Mn2Ir2SnSi (Pmn21), +1% biaxial strain in the (001) plane | DFT (PBE) | net magnetization: 1.26 Bohr magnetons per atom